Computed values

InGaZnO₄ in the amorphous state, O atom (bonded to 1 In and 2 Ga; 2.71 Å from the defect) at interstitial H (charge -1; as a hydroxyl; nearest metals Ga at 2.2 Å, Zn at 2.4 Å, Ga at 2.4 Å, In at 2.9 Å and Ga at 3.0 Å) by LAK on r2SCAN geometries (remark: such values missed their lab check; a learned potential made the glass; metals trap two of the electrons, and in HSE06 such forms are almost never as stable as charge +1; includes a lasting rearrangement of the glass) → C_Q(¹⁷O) 4.06 MHz
bare bixbyite-type In₂O₃(111), reaction In* + SnCl4(g) → [1 Sn in In's place, with 1 Cl adsorbed]* + InCl3(g) at a top In atom (originally bonded to 5 O), 1.78 nm^2 surface supercell by RPBE//r2SCAN+rVV10 (remark: not checked against measurements) → conversion-step reaction energy (negative = exothermic) -0.71 eV
In-Zn-O in the amorphous phase (In:Zn at. ratio 1:1), In atom (bonded to 6 O; 2.34 Å from the defect) at an O vacancy (charge +2; the missing O was bonded to 4 In; nearest metals In at 2.1 Å, In at 2.3 Å, In at 2.3 Å, In at 2.6 Å and Zn at 3.0 Å) by LAK on r2SCAN geometries (remark: such values missed their lab check, which had only other elements; a learned potential made the glass) → indium-115 quadrupolar coupling C_Q 173 MHz
gas-phase reaction GaH3 + HF → GaH2F + H2 by PBE0-D3(BJ) → ΔH_rxn at 298 K -79.1 kJ mol⁻¹, ΔS(298 K, 1 bar) for the reaction -8 J/(mol K)
F/NH-terminated β-Si₃N₄(0001) (6.0 F/nm², 6.0 NH/nm²), ligand transfer F* + BCl3 → Cl* + BFCl2, which hands Cl to a top Si atom (originally bonded to 3 N and 1 F), 1.50 nm^2 surface supercell by r2SCAN+rVV10 (remark: not checked against measurements) → energy of adsorption before the reaction step (negative if bound) -0.39 eV, ΔE (separated reactants → separated products) 0.05 eV, energy change from the separated reactants to the products as adsorbed, desorption not included -0.25 eV, reaction energy of the product desorption step 0.30 eV
amorphous SiO2 with 4.1 OH per nm², C atom (in C11H24N3Zr; bonded to 3 H and N; C-N 1.47 Å; one of 4 alike) of reacted ZrCp(NMe2)3 (turned into C11H24N3Zr (with H from the slab, on O)), coverage 0.69 per nm² by PBEsol ΔSCF on r2SCAN+rVV10 geometries (remark: its lab check passed, but had no case like this; one small patch, and a learned potential made the glass; the surface is metastable, as it has a lower form; other products may be lower) → BE(C 1s) relative to E_vac of the surface prior to adsorption (single-line experimental calibration) 290.67 eV
In-Zn-O in the amorphous phase (In:Zn at. ratio 1:3), In atom (with a share of the trapped electrons; neighbours O at 2.16, 2.19, 2.22 and 2.28 Å; nearest metal Zn at 2.77 Å; 1.89 Å from the defect) at an O vacancy (charge 0; the missing O was bonded to 2 In and 2 Zn; nearest metals Zn at 1.5 Å, In at 1.9 Å, In at 2.4 Å, Zn at 2.6 Å and Zn at 3.0 Å) by HSE06 ΔSCF on r2SCAN geometries (remark: not checked against measurements; a learned potential made the glass; it may ionize in a larger cell; includes a lasting rearrangement of the glass) → XPS chemical shift ΔEb of the In 3d level relative to its mean in the defect-free film -0.61 eV
RuAl (ruthenium monoaluminide) [Pm3̄m], N trapped at a vacancy of Ru by PBEsol on rescaled r2SCAN geometries (remark: not checked against measurements) → log10 of the vacancy concentration per host atom required to trap 50% of the N at 100 °C -5.0, log10 of the vacancy concentration per host atom required to trap 50% of the N at 400 °C -3.2, log10 of the vacancy concentration per host atom required to trap 50% of the N at 800 °C -2.3
potassium–iridium neutral-atom pair in isolation, lowest state found, referenced to the free atoms by scalar-relativistic ωB97M-V (remark: not checked against measurements; lacks spin-orbit coupling, which matters here) → E_int at R = 1.6 Å 7.568 eV, E_int at R = 1.8 Å 2.374 eV, E_int at R = 2 Å 0.390 eV, E_int at R = 2.2 Å -0.707 eV
gas-phase ion-pair formation e⁻ + InMe(CF3) → InMe⁺ + CF3⁻ + e⁻ by CCSD(T)//ωB97X-D3(BJ) (remark: not checked against measurements) → 0 K thermochemical threshold energy 6.80 eV
the 180° domain wall on (10-10) in wurtzite ZnS, the zigzag inversion boundary IDB*, at -4% biaxial strain across the polar axis by r2SCAN (remark: not checked against measurements) → domain wall energy density 206.8 mJ/m², ΔE‡ for a one-step displacement of the whole domain wall, per wall area 338.9 mJ/m², ΔP across the domain wall 142.8 μC/cm²
Mo₂RuB₂ (molybdenum ruthenium boride) [Pnnm], geometry optimized at the r²SCAN level, axis convention c < a < b by r2SCAN → ballistic-limit conductance per cross-sectional area, current crossing the (001) plane 0.763 ×10¹⁵ S/m², ballistic-limit conductance per cross-sectional area, current crossing the (100) plane 0.447 ×10¹⁵ S/m², ballistic-limit conductance per cross-sectional area, current crossing the (010) plane 0.627 ×10¹⁵ S/m², ballistic-limit conductance per cross-sectional area, current crossing the (110) plane 0.536 ×10¹⁵ S/m², ballistic-limit conductance per cross-sectional area, current crossing the (101) plane 0.715 ×10¹⁵ S/m², ballistic-limit conductance per cross-sectional area, current crossing the (011) plane 0.747 ×10¹⁵ S/m²